Formula  Space group  Case  Functional  Remark  Result  observed
HfAgZn4  P4/mmm  -  PET-MAD-S 1.6 (machine-learned potential)  -  lowest q = 0 optical phonon frequency ν_opt (minus sign if imaginary) 72.70 1/cm  -
BSi2As  I-42d  +0.75% equibiaxial strain in (001)  r²SCAN  -  lowest q = 0 optical phonon frequency ν_opt (minus sign if imaginary) 158.5 1/cm  -
Mg4SSe3  Pm-3m  -1.6% axial strain in the [110] direction  DSH  -  computed direct band gap 3.020 eV  -
InAl3N3As  P3m1  -  HSE06  -  lowest q = 0 optical phonon frequency ν_opt (minus sign if imaginary) 79.71 1/cm  -
DyIrSi3  I4mm  +2% axial strain along [100] at fixed cross-section  r²SCAN  doubtful: the cells may be in different spin or electronic states, so their differences needn't come from the stated change  DOS within ~0.2 eV of EF 0.689 states/eV per atom; degree of spin polarisation around EF -63.87 %; largest local spin magnetic moment μ_spin 4.554 μB; strain energy Es -11.75 meV atom⁻¹; σ_uniaxial (tensile > 0) 3.540 GPa  unstrained DyIrSi3 (I4mm): ordered moment 8.7 μB (for Dy, average moment, incommensurate modulated structure, 161Dy Mossbauer)
Fe3GaAl2  P4/mmm  -3.6% equibiaxial strain in (001)  HSE06  doubtful: the cell isn't fully relaxed  net spin moment 0.95 μ_B/atom  -
CdZn4S3Te2  R3m  +0.75% biaxial strain in the (11-20) plane  r²SCAN  without LO-TO splitting  highest Γ-point phonon frequency 327 1/cm  -
K3LuNb2O8  P-3m1  -  SCAN+rVV10  -  average volume per atom 16.7 Å3/atom  -
SrAgSCl  P4/nmm  +2.4% axial strain in the [001] direction  r²SCAN  -  lattice parameter along the a axis 4.408 Å; lattice parameter c 9.582 Å; density ρ 4.691 g cm⁻³; mean nearest-neighbor separation 2.806 Å; minimum first-shell coordination distance d_min of S 2.712 Å; longest S bond length in the first coordination shell 2.712 Å  -
Y2NBi  P4/nmm  -  MACE-MPA-0 (machine-learned potential)  -  incompressibility 78 GPa  -
Ca2ZrTiO6  C2/m  -  HSE06+BSE  -  binding energy of the lowest zero-momentum exciton 0.625 eV; refractive index at 589 nm including excitonic effects 2.282  -
HfZrH4  P4/mmm  -  PET-OMAD-S (machine-learned potential)  -  shear sound speed (polycrystalline) 1.612 km/s; ΘD (elastic) 265.0 K  -